Crystal; Symmetry; System; Functional; Remark; Result
monoclinic HfO₂; -; Ta_Hf-Y_Hf complex, charge +1, spin 1/2, about C1 symmetry, nucleus: O with 2 Hf at 2.14 to 2.15 Å and 1 Y at 2.37 Å, with the most spin; r²SCAN on HSE06 geometries; in a test radical the isotropic part was over 25% off the all-electron value; "Fermi contact hyperfine coupling a_iso of ¹⁷O -77.0 MHz; anisotropic part b of the ¹⁷O hyperfine interaction (A∥ = a_iso + 2b) -97.7 MHz"
monoclinic ZrO₂; -; Au_Zr center, charge 0, spin 1/2, about C1 symmetry, nucleus: O with 2 Zr at 2.08 to 2.12 Å and 1 O at 2.38 Å, with the most spin; HSE06; this charge is never the stable one; "Fermi contact hyperfine coupling a_iso of ¹⁷O -44.6 MHz; anisotropic part b of the ¹⁷O hyperfine interaction (A∥ = a_iso + 2b) -120 MHz; ¹⁷O NQCC -13.4 MHz; asymmetry parameter of the electric-field-gradient (EFG) tensor 0.26; spin density integrated over the atom's Voronoi cell 0.794 electrons; site-projected net spin of s character (PAW sphere) 0.011 electrons"
alpha-Al2O3; R-3c; Mg on Al's site next to Y on Al's site, charge +1, spin 1, about C1 symmetry, nucleus: O with 2 Al at 1.91 to 1.93 Å, 1 Mg at 2.00 Å, 1 Y at 2.12 Å and 1 O at 2.16 Å, 2.62 Å from the atom with the most spin; r²SCAN on HSE06 geometries; in a test radical the isotropic part was over 25% off the all-electron value; "Fermi contact hyperfine coupling a_iso of ¹⁷O -41.0 MHz; anisotropic part b of the ¹⁷O hyperfine interaction (A∥ = a_iso + 2b) -25.7 MHz"